Relaxed structures from a DFT study of Mg on Ga's site at the threading edge (a-type) dislocation in GaN (P63mc)

They can include metastable forms and reference structures, such as a clean host or a free molecule. Learned potentials proposed many of the starting structures, and made any amorphous part.

The defect in the dipole's cell (Ga339MgN340, charge -1), relaxed in r2SCAN:
680
Lattice="27.1075 0 -0.0001 1.6682 27.6389 -0.0003 0 0 10.3674" pbc="T T T"
Ga 19.481 0.194 0.001
Ga 22.839 0.232 0
Ga 16.12 0.285 0.001
Ga 26.237 0.379 0
Ga 12.72 0.483 0.001
Ga 2.537 0.555 0
Ga 5.941 0.692 0
Ga 9.315 0.665 0
Ga 7.634 3.454 0
Ga 19.621 11.161 -0.001
Ga 23.861 19.728 -0.001
Ga 18.457 19.751 0.002
Ga 26.869 19.94 0
Ga 15.447 19.964 0.002
Ga 2.867 20.087 -0.001
Ga 21.125 22.326 0.041
Ga 24.716 22.528 0.002
Ga 17.566 22.564 0.004
Ga 19.436 25.133 0.006
Ga 22.845 25.108 0.005
Ga 16.01 25.342 0.002
Ga 26.277 25.28 0.002
Ga 2.575 25.456 0
Ga 12.627 25.537 0
Ga 5.942 25.592 -0.001
Ga 21.166 19.184 0.126
N 18.026 8.427 1.947
N 21.159 8.381 1.947
N 24.296 8.431 1.946
N 14.93 8.562 1.946
N 27.402 8.573 1.945
N 3.317 8.797 1.936
N 11.913 8.776 1.938
N 6.133 9.194 1.887
N 9.095 9.173 1.89
N 19.626 11.174 1.938
N 22.693 11.173 1.938
N 16.586 11.306 1.94
N 25.739 11.304 1.938
N 1.624 11.536 1.937
N 13.598 11.527 1.939
N 4.559 11.828 1.922
N 10.667 11.815 1.923
N 7.617 11.94 1.917
N 21.159 13.918 1.927
N 18.144 14.032 1.931
N 24.177 14.02 1.93
N 15.177 14.286 1.938
N 27.148 14.281 1.937
N 3.019 14.523 1.933
N 12.202 14.518 1.934
N 6.069 14.655 1.931
N 9.157 14.655 1.929
N 19.675 16.714 1.915
N 22.645 16.696 1.912
N 16.754 17.039 1.937
N 25.567 17.02 1.935
N 1.454 17.244 1.938
N 13.762 17.254 1.936
N 4.511 17.383 1.935
N 7.609 17.431 1.936
N 10.712 17.387 1.936
N 21.168 19.478 1.919
N 18.422 19.778 1.933
N 23.898 19.754 1.928
N 15.428 19.977 1.942
N 26.889 19.95 1.939
N 2.876 20.088 1.944
N 12.339 20.106 1.942
N 6.026 20.165 1.942
N 19.482 0.172 1.968
N 22.835 0.205 1.966
N 16.126 0.259 1.968
N 26.232 0.346 1.964
N 2.533 0.521 1.965
N 12.726 0.452 1.968
N 9.317 0.646 1.971
N 5.94 0.672 1.971
N 17.841 2.919 1.963
N 21.154 2.891 1.961
N 24.482 2.949 1.961
N 14.501 3.035 1.965
N 0.748 3.086 1.962
N 11.098 3.235 1.97
N 4.167 3.273 1.968
N 7.635 3.445 1.982
N 19.528 5.626 1.956
N 22.787 5.633 1.956
N 16.266 5.698 1.959
N 26.067 5.717 1.957
N 12.963 5.848 1.964
N 2.285 5.877 1.961
N 5.702 6.149 1.973
N 9.56 6.12 1.975
N 9.192 20.177 2.015
N 21.134 22.316 2
N 17.567 22.541 1.969
N 24.72 22.503 1.966
N 14.192 22.749 1.958
N 28.114 22.699 1.956
N 4.324 22.835 1.953
N 7.611 22.898 1.953
N 10.893 22.87 1.955
N 19.442 25.112 1.976
N 22.844 25.086 1.975
N 26.274 25.249 1.965
N 16.017 25.316 1.968
N 2.57 25.427 1.961
N 12.63 25.513 1.965
N 5.938 25.568 1.963
N 9.281 25.6 1.961
Ga 19.49 2.022 2.592
Ga 16.149 2.108 2.593
Ga 22.827 2.051 2.592
Ga 26.198 2.182 2.593
Ga 12.761 2.296 2.595
Ga 2.494 2.358 2.595
Ga 5.926 2.528 2.598
Ga 9.335 2.503 2.599
Ga 21.158 4.732 2.591
Ga 17.879 4.761 2.591
Ga 24.446 4.788 2.591
Ga 0.661 4.919 2.591
Ga 14.579 4.876 2.592
Ga 4.056 5.109 2.595
Ga 11.204 5.074 2.597
Ga 7.644 5.31 2.635
Ga 16.43 7.537 2.593
Ga 19.577 7.465 2.592
Ga 22.743 7.471 2.592
Ga 25.899 7.553 2.592
Ga 1.901 7.699 2.592
Ga 13.331 7.676 2.594
Ga 4.911 7.911 2.592
Ga 10.319 7.888 2.594
Ga 21.159 10.214 2.591
Ga 18.067 10.262 2.592
Ga 24.254 10.265 2.591
Ga 15.02 10.405 2.591
Ga 27.31 10.413 2.59
Ga 3.196 10.639 2.587
Ga 12.029 10.623 2.587
Ga 6.113 10.985 2.585
Ga 9.113 10.971 2.586
Ga 19.621 12.997 2.589
Ga 22.694 12.994 2.588
Ga 16.587 13.141 2.588
Ga 25.736 13.136 2.588
Ga 1.609 13.381 2.586
Ga 13.612 13.377 2.586
Ga 4.58 13.642 2.588
Ga 10.643 13.635 2.587
Ga 7.615 13.745 2.586
Ga 21.155 15.722 2.582
Ga 24.193 15.837 2.583
Ga 18.125 15.852 2.584
Ga 15.183 16.136 2.585
Ga 27.138 16.126 2.586
Ga 3.026 16.354 2.587
Ga 12.193 16.356 2.584
Ga 6.078 16.483 2.583
Ga 9.151 16.486 2.579
Ga 19.711 18.523 2.569
Ga 22.61 18.499 2.566
Ga 16.851 18.886 2.59
Ga 25.464 18.862 2.587
Ga 1.374 19.08 2.589
Ga 13.834 19.094 2.585
Ga 4.48 19.216 2.583
Ga 10.731 19.23 2.587
Ga 7.628 19.271 2.587
Ga 19.212 21.496 2.579
Ga 23.065 21.46 2.576
Ga 15.799 21.782 2.581
Ga 26.493 21.75 2.579
Ga 2.711 21.911 2.583
Ga 12.496 21.931 2.577
Ga 5.992 21.993 2.577
Ga 9.242 21.988 2.588
Ga 21.138 24.183 2.59
Ga 24.603 24.332 2.588
Ga 17.676 24.374 2.589
Ga 28.023 24.523 2.588
Ga 14.272 24.578 2.588
Ga 4.289 24.663 2.588
Ga 7.618 24.724 2.586
Ga 10.932 24.697 2.586
Ga 22.83 26.946 2.591
Ga 19.457 26.972 2.592
Ga 26.233 27.086 2.591
Ga 16.053 27.158 2.592
Ga 2.535 27.258 2.592
Ga 5.932 27.405 2.593
Ga 9.291 27.44 2.592
Ga 12.653 27.353 2.593
Ga 7.608 8.458 2.718
N 21.159 4.748 4.549
N 17.883 4.776 4.55
N 24.443 4.807 4.548
N 0.654 4.942 4.55
N 16.438 7.532 4.538
N 19.579 7.466 4.539
N 22.741 7.473 4.539
N 25.89 7.552 4.536
N 1.88 7.688 4.531
N 13.35 7.663 4.534
N 4.874 7.884 4.521
N 10.352 7.86 4.524
N 7.606 8.158 4.51
N 18.063 10.249 4.533
N 21.159 10.205 4.533
N 24.258 10.254 4.532
N 15.013 10.383 4.532
N 27.316 10.394 4.531
N 3.204 10.617 4.527
N 12.02 10.599 4.529
N 6.127 10.94 4.503
N 9.098 10.922 4.505
N 19.615 12.979 4.525
N 22.701 12.978 4.525
N 16.572 13.116 4.527
N 25.751 13.113 4.526
N 13.598 13.349 4.53
N 1.622 13.357 4.529
N 4.593 13.615 4.52
N 10.629 13.604 4.521
N 7.613 13.718 4.516
N 21.155 15.696 4.511
N 18.107 15.821 4.516
N 24.212 15.808 4.514
N 15.177 16.109 4.53
N 27.146 16.102 4.529
N 3.031 16.333 4.529
N 12.19 16.328 4.526
N 6.075 16.461 4.524
N 9.146 16.461 4.52
N 22.638 18.443 4.479
N 19.679 18.464 4.482
N 25.454 18.84 4.527
N 16.863 18.862 4.531
N 1.366 19.065 4.536
N 13.848 19.075 4.534
N 4.469 19.207 4.533
N 10.755 19.208 4.546
N 7.605 19.253 4.546
N 2.701 21.924 4.547
N 12.511 21.944 4.542
N 5.982 22.009 4.539
N 7.616 24.756 4.55
N 19.491 2.044 4.556
N 16.148 2.133 4.557
N 22.828 2.077 4.555
N 26.198 2.215 4.554
N 12.76 2.328 4.561
N 2.494 2.393 4.559
N 9.332 2.53 4.569
N 5.927 2.556 4.569
N 14.585 4.894 4.552
N 4.05 5.136 4.559
N 11.208 5.1 4.561
N 7.64 5.323 4.594
N 19.216 21.519 4.566
N 23.068 21.488 4.563
N 15.813 21.791 4.554
N 26.483 21.762 4.552
N 9.245 22.026 4.558
N 21.137 24.195 4.573
N 17.677 24.406 4.561
N 24.602 24.367 4.559
N 14.276 24.608 4.555
N 28.02 24.556 4.553
N 4.286 24.693 4.552
N 10.934 24.728 4.551
N 19.457 26.996 4.563
N 22.83 26.97 4.562
N 26.234 27.121 4.556
N 16.051 27.192 4.559
N 2.536 27.296 4.556
N 5.933 27.439 4.559
N 12.65 27.386 4.56
N 9.29 27.471 4.559
Ga 19.481 0.194 5.185
Ga 22.839 0.231 5.184
Ga 16.119 0.284 5.185
Ga 26.237 0.378 5.184
Ga 12.718 0.48 5.185
Ga 2.539 0.552 5.184
Ga 5.942 0.691 5.184
Ga 9.314 0.664 5.184
Ga 17.84 2.938 5.182
Ga 21.155 2.91 5.182
Ga 24.485 2.973 5.181
Ga 0.75 3.114 5.181
Ga 14.498 3.059 5.182
Ga 4.169 3.305 5.181
Ga 11.094 3.264 5.182
Ga 7.634 3.454 5.184
Ga 19.53 5.635 5.18
Ga 22.787 5.643 5.18
Ga 16.269 5.706 5.179
Ga 26.064 5.728 5.177
Ga 2.28 5.889 5.172
Ga 12.968 5.857 5.174
Ga 9.556 6.144 5.171
Ga 5.706 6.179 5.17
Ga 18.025 8.42 5.182
Ga 21.159 8.378 5.182
Ga 24.297 8.425 5.181
Ga 14.932 8.548 5.182
Ga 27.4 8.56 5.181
Ga 3.309 8.777 5.179
Ga 11.919 8.755 5.181
Ga 6.164 9.14 5.158
Ga 9.061 9.117 5.16
Ga 19.62 11.161 5.183
Ga 22.697 11.16 5.182
Ga 16.574 11.289 5.182
Ga 25.75 11.287 5.181
Ga 1.637 11.516 5.178
Ga 13.585 11.507 5.178
Ga 4.58 11.803 5.174
Ga 10.645 11.79 5.174
Ga 7.617 11.92 5.172
Ga 21.157 13.898 5.181
Ga 18.126 14.009 5.181
Ga 24.193 13.998 5.181
Ga 15.157 14.266 5.178
Ga 27.166 14.26 5.178
Ga 3.039 14.505 5.179
Ga 12.182 14.502 5.178
Ga 6.079 14.647 5.177
Ga 9.15 14.648 5.176
Ga 19.658 16.671 5.179
Ga 22.659 16.655 5.178
Ga 16.74 17.018 5.18
Ga 25.577 17.001 5.178
Ga 1.465 17.228 5.182
Ga 13.748 17.238 5.182
Ga 4.522 17.377 5.181
Ga 7.613 17.426 5.178
Ga 10.703 17.378 5.179
Ga 23.862 19.728 5.183
Ga 18.453 19.751 5.186
Ga 26.872 19.94 5.183
Ga 15.439 19.962 5.184
Ga 2.876 20.085 5.182
Ga 12.341 20.102 5.182
Ga 6.03 20.168 5.18
Ga 9.195 20.174 5.181
Ga 21.125 22.326 5.225
Ga 24.716 22.528 5.186
Ga 17.565 22.563 5.188
Ga 28.113 22.719 5.181
Ga 4.331 22.849 5.18
Ga 14.188 22.761 5.181
Ga 7.615 22.907 5.18
Ga 10.893 22.878 5.181
Ga 19.435 25.133 5.189
Ga 22.845 25.108 5.189
Ga 16.009 25.342 5.186
Ga 26.278 25.28 5.185
Ga 2.576 25.455 5.184
Ga 12.622 25.53 5.183
Ga 5.946 25.586 5.182
Ga 9.281 25.614 5.183
Ga 21.164 19.184 5.309
N 26.232 0.346 7.147
N 2.533 0.521 7.148
N 17.841 2.919 7.146
N 21.154 2.891 7.145
N 24.482 2.949 7.145
N 14.501 3.035 7.148
N 0.748 3.086 7.146
N 19.528 5.626 7.14
N 22.787 5.633 7.14
N 16.266 5.698 7.142
N 26.067 5.717 7.141
N 12.963 5.848 7.147
N 2.285 5.877 7.145
N 18.026 8.427 7.131
N 21.158 8.381 7.13
N 24.296 8.431 7.13
N 14.93 8.562 7.13
N 27.402 8.573 7.128
N 3.317 8.797 7.119
N 11.913 8.776 7.122
N 6.133 9.194 7.071
N 9.095 9.173 7.074
N 19.626 11.174 7.122
N 22.693 11.173 7.122
N 16.586 11.306 7.123
N 25.739 11.304 7.122
N 1.624 11.536 7.121
N 13.598 11.527 7.122
N 4.559 11.828 7.105
N 10.667 11.815 7.106
N 7.617 11.94 7.101
N 21.159 13.918 7.111
N 18.144 14.032 7.115
N 24.177 14.02 7.114
N 15.176 14.287 7.122
N 27.148 14.281 7.121
N 3.019 14.524 7.117
N 12.202 14.519 7.116
N 6.069 14.656 7.113
N 9.157 14.654 7.113
N 19.675 16.714 7.099
N 22.645 16.696 7.096
N 16.753 17.039 7.121
N 25.567 17.02 7.118
N 1.454 17.244 7.122
N 13.76 17.255 7.123
N 4.513 17.384 7.122
N 7.612 17.423 7.112
N 10.709 17.379 7.112
N 21.168 19.478 7.102
N 18.422 19.778 7.116
N 23.898 19.754 7.112
N 15.427 19.976 7.124
N 26.889 19.95 7.122
N 2.877 20.088 7.125
N 12.343 20.111 7.12
N 6.021 20.17 7.12
N 9.192 20.175 7.132
N 24.719 22.503 7.15
N 14.193 22.749 7.142
N 28.113 22.699 7.14
N 4.324 22.835 7.137
N 7.603 22.899 7.13
N 10.901 22.871 7.131
N 26.274 25.249 7.149
N 2.569 25.427 7.145
N 12.63 25.512 7.147
N 5.938 25.568 7.144
N 9.281 25.597 7.147
N 19.482 0.172 7.151
N 22.835 0.205 7.15
N 16.126 0.259 7.152
N 12.726 0.452 7.151
N 9.317 0.645 7.155
N 5.94 0.671 7.154
N 11.098 3.234 7.153
N 4.167 3.272 7.152
N 7.635 3.445 7.166
N 5.702 6.149 7.157
N 9.56 6.12 7.159
N 21.134 22.316 7.184
N 17.568 22.541 7.152
N 19.442 25.112 7.16
N 22.844 25.086 7.159
N 16.018 25.316 7.151
Ga 22.61 18.499 7.75
Ga 19.491 2.022 7.776
Ga 16.149 2.108 7.776
Ga 22.827 2.051 7.775
Ga 26.198 2.182 7.776
Ga 12.762 2.296 7.779
Ga 2.494 2.358 7.779
Ga 5.926 2.528 7.782
Ga 9.335 2.503 7.783
Ga 21.158 4.732 7.775
Ga 17.879 4.761 7.775
Ga 24.446 4.788 7.774
Ga 0.661 4.919 7.774
Ga 14.579 4.876 7.775
Ga 4.056 5.109 7.779
Ga 11.204 5.074 7.78
Ga 7.644 5.31 7.819
Ga 16.43 7.537 7.777
Ga 19.577 7.465 7.776
Ga 22.742 7.471 7.775
Ga 25.899 7.553 7.775
Ga 1.901 7.699 7.776
Ga 13.331 7.676 7.777
Ga 4.911 7.911 7.776
Ga 10.319 7.888 7.778
Ga 21.159 10.214 7.775
Ga 18.067 10.262 7.776
Ga 24.254 10.265 7.775
Ga 15.02 10.405 7.775
Ga 27.31 10.413 7.774
Ga 3.196 10.639 7.77
Ga 12.029 10.623 7.771
Ga 6.113 10.985 7.769
Ga 9.113 10.971 7.77
Ga 19.621 12.997 7.772
Ga 22.694 12.995 7.772
Ga 16.587 13.141 7.772
Ga 25.736 13.136 7.772
Ga 1.609 13.381 7.77
Ga 13.612 13.377 7.77
Ga 4.581 13.642 7.771
Ga 10.644 13.634 7.771
Ga 7.615 13.744 7.77
Ga 21.155 15.722 7.766
Ga 24.193 15.837 7.767
Ga 18.125 15.853 7.768
Ga 15.182 16.136 7.771
Ga 27.139 16.126 7.77
Ga 3.026 16.355 7.772
Ga 12.192 16.354 7.774
Ga 6.079 16.481 7.774
Ga 9.151 16.482 7.773
Ga 19.711 18.523 7.752
Ga 16.851 18.886 7.774
Ga 25.464 18.863 7.771
Ga 1.374 19.08 7.772
Ga 13.835 19.096 7.777
Ga 4.479 19.217 7.774
Ga 10.751 19.215 7.781
Ga 7.606 19.257 7.78
Ga 19.213 21.496 7.762
Ga 23.065 21.46 7.76
Ga 26.493 21.75 7.763
Ga 15.8 21.782 7.765
Ga 2.71 21.91 7.767
Ga 12.499 21.932 7.771
Ga 5.989 21.994 7.771
Ga 9.242 22.014 7.781
Ga 21.138 24.183 7.774
Ga 24.603 24.332 7.772
Ga 17.677 24.374 7.773
Ga 28.023 24.523 7.772
Ga 14.273 24.579 7.773
Ga 4.288 24.664 7.772
Ga 7.615 24.725 7.777
Ga 10.934 24.697 7.777
Ga 22.83 26.946 7.775
Ga 19.457 26.972 7.775
Ga 26.233 27.086 7.775
Ga 16.054 27.158 7.776
Ga 2.535 27.259 7.776
Ga 5.932 27.405 7.777
Ga 9.291 27.44 7.777
Ga 12.653 27.353 7.777
Ga 7.608 8.457 7.902
N 19.491 2.044 9.74
N 16.149 2.133 9.741
N 22.828 2.077 9.738
N 26.197 2.215 9.737
N 12.761 2.33 9.744
N 2.493 2.396 9.742
N 21.159 4.748 9.732
N 17.883 4.776 9.733
N 24.443 4.807 9.732
N 0.653 4.943 9.733
N 14.585 4.894 9.736
N 4.049 5.136 9.743
N 11.208 5.1 9.745
N 16.439 7.532 9.722
N 19.58 7.466 9.723
N 22.741 7.473 9.722
N 25.89 7.552 9.72
N 1.88 7.688 9.715
N 13.35 7.662 9.717
N 4.873 7.884 9.705
N 10.353 7.86 9.708
N 7.605 8.157 9.694
N 18.063 10.248 9.717
N 21.159 10.205 9.717
N 24.258 10.254 9.716
N 15.014 10.382 9.716
N 27.315 10.394 9.715
N 3.202 10.616 9.71
N 12.021 10.597 9.712
N 6.127 10.938 9.687
N 9.098 10.92 9.689
N 19.615 12.979 9.709
N 22.701 12.978 9.708
N 16.573 13.115 9.711
N 25.751 13.113 9.71
N 13.601 13.344 9.713
N 1.621 13.356 9.712
N 4.59 13.61 9.704
N 10.629 13.601 9.705
N 7.613 13.715 9.7
N 21.156 15.696 9.694
N 18.108 15.821 9.7
N 24.211 15.808 9.698
N 15.18 16.108 9.714
N 27.145 16.102 9.713
N 3.028 16.332 9.713
N 12.196 16.312 9.713
N 6.067 16.444 9.711
N 9.146 16.458 9.711
N 22.639 18.442 9.662
N 19.682 18.464 9.666
N 25.452 18.84 9.71
N 16.87 18.862 9.714
N 1.359 19.065 9.719
N 13.869 19.077 9.721
N 4.449 19.208 9.72
N 7.54 19.213 9.688
N 10.817 19.165 9.689
N 19.218 21.52 9.75
N 23.067 21.488 9.747
N 15.816 21.793 9.738
N 26.482 21.763 9.736
N 2.698 21.925 9.731
N 12.512 21.945 9.733
N 5.982 22.01 9.729
N 9.248 22.115 9.697
N 17.679 24.407 9.744
N 24.602 24.368 9.742
N 14.278 24.609 9.739
N 28.018 24.557 9.737
N 4.283 24.695 9.736
N 10.947 24.747 9.737
N 7.605 24.774 9.736
N 19.457 26.997 9.746
N 22.83 26.97 9.746
N 26.234 27.122 9.74
N 16.052 27.193 9.743
N 2.535 27.297 9.739
N 5.929 27.445 9.742
N 12.654 27.392 9.744
N 9.29 27.475 9.743
N 9.333 2.532 9.753
N 5.927 2.557 9.752
N 7.639 5.323 9.778
N 21.138 24.195 9.757
Ga 6.164 9.139 10.342
Ga 9.061 9.116 10.344
Mg 9.194 20.181 10.345
Ga 17.84 2.938 10.366
Ga 21.155 2.91 10.366
Ga 24.485 2.973 10.365
Ga 0.749 3.115 10.365
Ga 14.499 3.06 10.366
Ga 4.169 3.305 10.365
Ga 11.095 3.265 10.365
Ga 19.53 5.635 10.364
Ga 22.787 5.643 10.363
Ga 16.269 5.706 10.362
Ga 26.064 5.729 10.361
Ga 2.28 5.889 10.356
Ga 12.968 5.857 10.358
Ga 9.556 6.144 10.355
Ga 5.706 6.179 10.353
Ga 18.026 8.42 10.366
Ga 21.159 8.378 10.365
Ga 24.296 8.425 10.365
Ga 14.933 8.547 10.366
Ga 27.4 8.56 10.364
Ga 3.309 8.776 10.363
Ga 11.919 8.755 10.364
Ga 22.697 11.16 10.366
Ga 16.574 11.288 10.365
Ga 25.75 11.287 10.365
Ga 1.636 11.515 10.361
Ga 13.586 11.505 10.362
Ga 4.579 11.8 10.358
Ga 10.645 11.788 10.358
Ga 7.617 11.918 10.356
Ga 21.158 13.898 10.365
Ga 18.127 14.009 10.365
Ga 24.193 13.998 10.365
Ga 15.157 14.266 10.361
Ga 27.166 14.26 10.361
Ga 3.039 14.505 10.362
Ga 12.184 14.496 10.362
Ga 6.076 14.64 10.362
Ga 9.15 14.648 10.359
Ga 19.659 16.671 10.363
Ga 22.659 16.655 10.362
Ga 16.741 17.019 10.363
Ga 25.577 17.001 10.362
Ga 1.464 17.228 10.365
Ga 13.747 17.239 10.361
Ga 4.522 17.377 10.36
Ga 7.605 17.436 10.353
Ga 10.711 17.388 10.354
Ga 12.335 20.089 10.356
Ga 6.034 20.154 10.355
Ga 28.112 22.72 10.365
Ga 4.333 22.848 10.363
Ga 14.186 22.761 10.364
Ga 7.631 22.913 10.355
Ga 10.878 22.885 10.356
Ga 9.282 25.614 10.362
